Within ωB97X-D3(BJ), gaseous BiBr2⁻ (triplet, anion of: bismuth dibromide) is found to have a harmonic wavenumber (mode 1 of 4 in ascending order) of 28 cm-1, a harmonic wavenumber (mode 2 of 4 in ascending order) of 32 cm-1, a harmonic wavenumber (mode 3 of 4 in ascending order) of 143 cm-1 and a harmonic wavenumber (mode 4 of 4 in ascending order) of 153 cm-1.
Within rev-vdW-DF2, the band of the Si-H stretch of SiH2 bonded to two Si (the lower in wavenumber of 2 such; one mode per cell) at the reacting site before the step Cl* + H* → HCl(g) (with one atom from each of two neighbouring top atoms that aren't dimerised (SiH-Cl and SiH-H); each site atom also has an outer H) on Si (001) (2×1 phase, H-capped elsewhere) (lateral cell size 2.4 nm²) is found to have a harmonic wavenumber of 2093 cm-1.
A loss peak (mostly the symmetric Si-H stretch of SiH3 bonded to Ge) in the infrared difference spectrum (after less before, reacting groups only, field normal to the surface, 20 cm-1 line width) of the step SiH3* → SiH* + H2(g) (at two bonded surface atoms (Ge-SiH3 and Ge-H)) on (110)-oriented germanium with hydrogen surface termination outside the reaction site (lateral cell size 1.4 nm²) was studied in r2SCAN+rVV10 (remark: the product may have lower forms), where its harmonic wavenumber equals 2195 cm-1.
An Y atom occupying a Hf lattice site next to a N atom occupying an O lattice site in baddeleyite-type HfO2 (charge +4, at a 3-fold site of O, C1 symmetry, local vibrational mode: the highest of 3, mainly a stretch of O-N) was studied in HSE06 at r2SCAN's lattice (remark: its lab check passed, but had no case like this), where its harmonic wavenumber equals 1475 cm-1.
Within DFT (r2SCAN), Cl on O's site next to interstitial H in monoclinic ZrO2 (space group P21/c) (charge +2, at a 3-fold site of O, C1 symmetry, local vibrational mode: the highest of 2, mainly a stretch of O-H) is found to have a harmonic wavenumber of 3565 cm-1, a harmonic wavenumber (D in place of the defect's H) of 2592 cm-1 and a harmonic wavenumber (¹⁸O in place of ¹⁶O at an O 0.97 Å from the defect's H) of 3554 cm-1.
Within HSE06 at r2SCAN's lattice, N on O's site next to a vacancy of Ga in β-Ga2O3 (space group C2/m) (charge +4, at a 4-fold site of Ga and a 4-fold site of O, C1 but nearly Cs symmetry, local vibrational mode: the highest of 3, mainly a stretch of O-N) (remark: its lab check passed, but had no case like this) is found to have a harmonic wavenumber of 1496 cm-1.
The band of the Al-N stretch of NH2 bonded to Al (mixed with the motion of the slab's own bonds; 2 modes per cell) at the reacting site before the step N-H* + Hf(NEtMe)4 → N-Hf(NEtMe)3* + HNEtMe on AlN(10-10), with one NH2 on each top Al and one H on each top N (0.9 nm² cell) was studied in r2SCAN+rVV10, where its harmonic wavenumber (intensity-weighted mean) equals 716 cm-1 and its harmonic wavenumber with D in place of H equals 689 cm-1.
Within PBEsol at r2SCAN's lattice, interstitial F next to interstitial O in zinc-blende SiGe (space group F-43m) (an ordered alloy, charge -1, Cs symmetry, local vibrational mode: the highest of 7 found about its light atoms, mainly a stretch of Si-O) (remark: the defect has a further local mode, which wasn't calculated) is found to have a harmonic wavenumber (64-site cell, one k-point) of 905 cm-1.
Within DFT (r2SCAN), the H interstitial next to an As atom occupying a Si lattice site in alpha-quartz SiO2 (charge 0, C1 symmetry, local vibrational mode: the 4th highest of 4, in a phonon gap) (remark: its lab check passed, but had no case like this; may lie within the host's longitudinal optical band) is found to have a harmonic wavenumber of 910 cm-1.
Within HSE06-D3(BJ), the band of the antisymmetric N-H stretch of hydrogen-bonded NH2 bonded to Si (6 modes per cell) on β-Si3N4(10-10) (NH2: 4.5 nm⁻², NH: 4.5 nm⁻²) (lateral cell size 1.3 nm²) (remark: such values missed their lab check in r2SCAN+rVV10) is found to have a harmonic wavenumber (intensity-weighted mean) of 3581 cm-1.
The band of the rock of CH3 bonded to Si (mixed with the antisymmetric Si-C stretch of CH3 bonded to Si; the 2nd highest in wavenumber of 3 such; 2 modes per cell) at the reacting site after the step O-H* + SiMe3(NMe2) → O-SiMe3* + HNMe2 on hydroxylated bixbyite In2O3(111) slab carrying 3.4 bridge-bonded OH per nm² (lateral cell size 1.8 nm²) was studied in rev-vdW-DF2 (remark: such values missed their lab check in r2SCAN+rVV10; the product may have lower forms), where its harmonic wavenumber (intensity-weighted mean) equals 732 cm-1.
Within rev-vdW-DF2, the band of the C-C stretch of CH bonded to C and Si (one mode per cell) at the reacting site after the step C2H2(g) → C2H2* (at the two atoms of one dimer (bare Si and bare Si)) on otherwise H-covered 3C-SiC(001)-2×1 (lateral cell size 1.5 nm²) (remark: the product may have lower forms) is found to have a harmonic wavenumber of 1439 cm-1.